crystal, space group, system, theory, remark, result
NiZnSn2(10-10), "P-3m1, trigonal", d_slab = 7.2 Å, DFT-PBEsol, -, specific surface energy 1.00 J/m²
Ta2PdS6, "C2/m, monoclinic", -, PBE+D3(BJ), -, enthalpy of formation -0.95 eV atom⁻¹
LaB12Pb, "P4/mmm, tetragonal", "neutral B-site vacancy (VB) (site 1 of 3), 28 atoms per supercell, pure elements as reference", DFT (LDA), doubtful: it includes the strain energy of another functional's geometry, defect formation energy 3.36 eV
TiPtSi2, "Pm, monoclinic", -, DFT-PBEsol, -, density of states within about 0.4 eV of the Fermi energy 0.598 states/eV per atom
NbSiAs(100), "P4/nmm, tetragonal", d_slab = 10.4 Å, r2SCAN+D3(BJ)-ATM, -, E_vac − EF 4.47 eV
2H-TaS2, "P63/mmc, hexagonal", -, r2SCAN+D3(BJ)-ATM, -, density of states within about 0.2 eV of the Fermi energy 0.729 states/eV per atom
InGa2N3, Cmc21, "(100) surface, 10.0 Å film", HSE06@PBE, -, VBM depth below vacuum 6.82 eV
vacancy-ordered double perovskite Cs2SnCl6, -, "neutral Sn interstitial (Sn_i), 36-atom host supercell", DFT-PBE, "doubtful: the moment doesn't fit the electron count, so bands are partly filled on this k-mesh", total spin magnetic moment of the cell 1 Bohr magnetons; maximum atom-resolved spin moment 0.102 Bohr magnetons